Computed values

According to r2SCAN, YTaN2O [Pmc21] has a static dielectric constant ε0 of 41.4.
At the r2SCAN level, ZrHfMo [I4mm] shows a D_calc of 10.09 g/cc, a mean nearest-neighbour (NN) spacing of 2.847 angstrom, a cell length a of 3.389 angstrom, a cell parameter along the c axis of 10.48 angstrom and an average distance from the Hf site to its 13 nearest neighbors of 3.144 angstrom.
At the r2SCAN level, CsIrSe2 [P6_3/mmc, No. 194] shows a D_calc of 7.880 g/cc, a mean nearest-neighbour (NN) spacing of 2.782 angstrom, a cell length a of 3.925 angstrom, a cell parameter along the c axis of 15.26 angstrom and an average distance from the Se site to its 3 nearest neighbors of 2.546 angstrom.
At the r2SCAN level, BeCd4S2Te3 [R3m, No. 160] shows a heat of formation of -0.61 eV per atom.
According to HSE06, BeZnTe2 [R3m, No. 160] (+3% isotropic strain within the (0001) plane) has a calculated smallest direct gap of 2.639 eV.
At the EAM (force field) level, TiW3 [P4/mmm, No. 123] (remark: without LO-TO splitting) shows a highest phonon wavenumber at q = 0 (without LO–TO splitting) of 299 1/cm.
According to r2SCAN, LaCoNiP2 [I-4m2, No. 119] has a magnetization M of 0.34 Bohr magnetons per atom.
According to PET-MAD-S 1.6 (machine-learned potential), AgBSe2 [Cc, No. 9] (4 GPa) has a mean atomic volume of 20.3 Å3/atom.
At the HSE06+D3(BJ) level, ReMoS3Te [P3m1, No. 156] (3 GPa) shows a calculated band gap Eg of 0.00 eV.
At the PBEsol level, Ta3Cu [Cmmm, No. 65] (remark: without LO-TO splitting) shows a highest phonon wavenumber at q = 0 (without LO–TO splitting) of 214 1/cm.
At the PBEsol level, 2H delafossite YCuO2 (2.5 GPa) (remark: without LO-TO splitting) shows a highest phonon wavenumber at q = 0 (without LO–TO splitting) of 747 1/cm.
According to GFN1-xTB (tight binding), open-framework Si (Si24) [Cmcm] has a frequency of the lowest Γ-point optical mode (negative values denote imaginary frequencies) of 46.53 1/cm.
At the SevenNet-l3i5 (machine-learned potential) level, CsVS2 [C2/c, No. 15] (ε_[010] = -2%, uniaxial) shows a frequency of the lowest Γ-point optical mode (negative values denote imaginary frequencies) of 34.43 1/cm.
According to LDA, GaB2P3 [P3m1, No. 156] has a heat of formation of -0.21 eV per atom.
At the r2SCAN+rVV10 level, Pt3Rh [P-6m2, No. 187] (at the lattice parameters of Pt3Au) shows a calculated band gap Eg of 0.00 eV.
According to MACE-MPA-0 (machine-learned potential), Y2ZrInO [P4/mmm] (remark: without LO-TO splitting) has a highest phonon wavenumber at q = 0 (without LO–TO splitting) of 359 1/cm.
According to PET-MAD-S 1.6 (machine-learned potential), Rh2PdAl [I4/mmm, No. 139] has a frequency of the lowest Γ-point optical mode (negative values denote imaginary frequencies) of 148.4 1/cm.
At the PBEsol level, Sr2LaCu [P4mm, No. 99] (at the lattice parameters of Ca2LaCu) shows a density of states within about 0.2 eV of the Fermi energy of 1.245 states/eV per atom, an average vF of 2.350 10⁵ m/s, a Drude ħω_p (rms average over x, y and z) of 3.079 eV, a Drude plasma frequency for light polarized in the basal plane of 3.323 eV, a c-axis Drude plasma frequency of 2.523 eV and a direction-averaged ρλ of 15.25 10⁻¹⁶ Ω m².
According to HSE06+BSE, Ca2LiO2Br [R-3m, No. 166] has a binding energy of the first direct exciton of 0.534 eV, an E_opt (first bright exciton) of 4.129 eV and a n(589 nm) with excitonic effects of 1.969.
According to r2SCAN, Ti4RhPd [P4/mmm, No. 123] (under biaxial strain of -3% in the (001) plane, other dimensions fixed) has a density of states within about 0.2 eV of the Fermi energy of 0.557 states/eV per atom, an energy relative to the unstrained structure of 34.14 meV per atom and an average in-plane stress (σxx + σyy)/2 (tensile > 0) of -12.58 GPa.
At the r2SCAN level, Ge5Si3C6 [Cm] shows a frequency of the lowest Γ-point optical mode (negative values denote imaginary frequencies) of 95.52 1/cm.
Measurements on SiC (F-43m) find a refractive index of 2.6 (zincblende). At the HSE06+BSE level, 3C-silicon carbide [F-43m, No. 216] shows a n(589 nm) with excitonic effects of 2.758.
At the r2SCAN level, AgLiIn2Se4 [I-4, No. 82] (remark: without LO-TO splitting) shows a highest phonon wavenumber at q = 0 (without LO–TO splitting) of 322 1/cm.
At the vdW-DF-cx level, YAuAl2 [Cmcm, No. 63] shows a calculated band gap Eg of 0.00 eV.